First-principles data

Crystal	System	Method	Remark	Fermi level, counted upwards from the conduction band minimum, at which the ion takes two electrons and parts into a neutral O vacancy and a distant ion (charge +1) [eV]
fluorine substituting for oxygen in amorphous gallium zinc oxide with Ga:Zn = 1:5	fourfold O site in the pristine host, with Ga at 1.84 Å and Zn at 1.96, 2.06 and 2.15 Å	HISS	a learned potential made the glass; not checked against measurements; one site in one model	-0.28
Cl on O's site in amorphous In-Ga-Zn oxide (In:Ga:Zn = 4:2:3)	at an O site originally bonded to Ga at 1.89 Å, Ga at 1.92 Å, In at 2.29 Å, In at 2.30 Å	HSE06 (relaxed in HSE06)	a learned potential made the glass; not checked against measurements; one site in one model; may include the glass's own relaxation	0.48
F occupying the oxygen site in underdense a-InGaZnO₄ (ρ = 4.75 g cm⁻³)	where the host O had one 1.82 Å bond to Ga and two bonds to In of 2.15 and 2.16 Å	r²SCAN	a learned potential made the glass; not checked against measurements; one site in one model	0.39
Cl_O defect in a-In-Ga-Zn-O with a cation ratio of In:Ga:Zn = 2:1:1	on the site of a host O formerly bound to In (2.10 Å), In (2.17 Å), In (2.19 Å) and In (2.38 Å)	HISS	a learned potential made the glass; not checked against measurements; one site in one model; may include the glass's own relaxation	0.42
Cl on O's site in amorphous In-Zn oxide (In:Zn = 1:5)	at an O site originally bonded to Zn at 1.96 Å, Zn at 1.99 Å, Zn at 2.01 Å, Zn at 2.09 Å	DD-PBE0	a learned potential made the glass; not checked against measurements; one site in one model	0.58
fluorine substituting for oxygen in amorphous indium zinc oxide with In:Zn = 1:2	on the site of a host O formerly bound to Zn (1.88 Å), Zn (1.92 Å), Zn (1.94 Å) and Zn (2.12 Å)	HSE06	a learned potential made the glass; not checked against measurements; one site in one model	0.69